Br6CrSc (P-31c, trigonal) | r²SCAN+U+rVV10 | Néel temperature 7.8 K | MFA critical temperature Tc 11 K | θCW 7.1 K | spin wave (SW) bandwidth WSW 2.6 meV | largest spin-wave velocity 0.50 km/s | lowest spin-wave speed c_min 0.27 km/s
Au6Cu2Zn (C2/m, monoclinic) | r²SCAN | imaginary part of the interband dielectric function at 0.5 eV 81 | imaginary part of the interband dielectric function at 0.75 eV 61 | imaginary part of the interband dielectric function at 1 eV 26 | imaginary part of the interband dielectric function at 1.25 eV 11 | imaginary part of the interband dielectric function at 1.5 eV 5.9 | imaginary part of the interband dielectric function at 2 eV 4.9
Ca2NbO6Y (Pc, monoclinic) | r²SCAN shifted to the HSE06 gap | principal index of refraction at λ = 589 nm with vibration direction 12° from c 2.01 | refractive index nb at 589 nm 2.05 | n(589 nm) at 22° from the a axis 2.06
CaPb2Se6Sn3 (C2/m, monoclinic) | r²SCAN+rVV10 | first-neighbor distance r(Sn–Se) 2.93 Å | first-neighbor distance r(Ca–Se) 2.96 Å | first-neighbor distance r(Pb–Se) 3.05 Å
Ni4IrPd3 (I4/mmm) | r²SCAN | μ_0M_s 0.64 T | spin polarisation at the Fermi level -63 %
Mo3O14P2Pb (P21/m, monoclinic) | r²SCAN+U | average Bader charge of Pb 1.61 e | average Bader charge of Mo 2.75 e | average Bader charge of P 3.90 e | average Bader charge of O -1.26 e
La4ZnTe3 (Cmmm) | r²SCAN+rVV10 | n(Te 5s) per atom summed over filled states 1.6 | mean energy of the filled tellurium 5s states measured from the Fermi level -11.91 eV | n(Te 5p) per atom summed over filled states 4.4 | mean energy of the filled tellurium 5p states measured from the Fermi level -3.65 eV
NiPt9Al2 (P4/mmm) | r²SCAN | ρ 17.7 g/cc
LaCuO3 (Pnma) | r²SCAN | splitting between the top valence band and the next same-spin band 0.00 eV
La5RuPb3 (P63/mcm) | r²SCAN | n(La 5d) per atom summed over filled states 2.0 | mean energy of the filled lanthanum 5d states measured from the Fermi level -1.57 eV | n(La 4f) per atom summed over filled states 0.2 | mean energy of the filled lanthanum 4f states measured from the Fermi level -1.14 eV | n(Ru 4d) per atom summed over filled states 7.4 | mean energy of the filled ruthenium 4d states measured from the Fermi level -1.81 eV
As4Ge2Sr3 (P21/c, monoclinic) | HSE | calculated smallest valence-to-conduction band separation at the same k-point 1.41 eV | calculated SOC-corrected band gap 1.34 eV
Rh3CuIn4 (I4/mmm) | r²SCAN | stiffness matrix element C11 222 GPa | stiffness matrix element C12 92.9 GPa | stiffness matrix element C13 140 GPa | stiffness matrix element C33 151 GPa | stiffness matrix element C44 71.5 GPa | stiffness matrix element C66 35.6 GPa
I3PZn3 (Pm, monoclinic) | r²SCAN+rVV10 shifted to the HSE06 gap | direct absorption onset at α = 1 μm⁻¹ 3.12 eV | calculated absorption onset relative to the band gap 0.05 eV | direct absorption onset at α = 10 μm⁻¹ 3.93 eV | direct optical absorption coefficient α at λ = 589 nm 0.00 per μm | ideal solar conversion efficiency of a 0.5 micron thick PV cell without phonon-assisted absorption 3.3 %
Br6CsMo (C2/c, monoclinic) | r²SCAN+U+rVV10 | stiffness matrix element C11 29.7 GPa | stiffness matrix element C12 9.1 GPa | stiffness matrix element C13 9.4 GPa | stiffness matrix element C22 25.4 GPa | stiffness matrix element C23 9.8 GPa | stiffness matrix element C33 27.0 GPa
Mg14MnSb (P-6m2) | r²SCAN | average Bader charge of Mn -3.78 e | average Bader charge of Sb -2.69 e
CsN2Pa (R-3m, rhombohedral) | r²SCAN shifted to the HSE06 gap with spin–orbit coupling | calculated absorption onset relative to the band gap 0.67 eV | direct absorption onset at α = 10 μm⁻¹ 3.38 eV | direct optical absorption coefficient α at λ = 589 nm 0.13 per μm | ideal solar conversion efficiency of a 0.5 micron thick PV cell without phonon-assisted absorption 9.9 %
ClF4LiNp (C2/m, monoclinic) | r²SCAN | total magnetic moment per atom 0.43 μ_B/atom
AuNbNiTi (P4mm, tetragonal) | r²SCAN | imaginary part of the interband dielectric function at 3 eV 20 | imaginary part of the interband dielectric function at 5 eV 8.6
BaRb2Se4Zn2 (C2/m, monoclinic) | r²SCAN+rVV10 shifted to the HSE06 gap | calculated absorption onset relative to the band gap 0.30 eV | direct absorption onset at α = 10 μm⁻¹ 3.74 eV | direct optical absorption coefficient α at λ = 589 nm 0.00 per μm | ideal solar conversion efficiency of a 0.5 micron thick PV cell without phonon-assisted absorption 7.5 %
HgO8Re2Sr (C2/m, monoclinic) | r²SCAN with spin–orbit coupling | r2SCAN gap with SOC 2.80 eV
As4SiSr4 (P-43n, cubic) | r²SCAN+rVV10 | electron effective mass 1.10 m₀
Cl6ISe6W (P-1, triclinic) | r²SCAN+U+rVV10 | E_f -0.48 eV per atom
C6H4BrHgNO2 (C2/c) | r²SCAN+rVV10 | stiffness matrix element C46 -2.0 GPa
lanthanum (La) (P6/mmm, hexagonal) | r²SCAN | R(450 nm) 72 % | R(550 nm) 71 % | R(633 nm) 69 % | R(650 nm) 69 %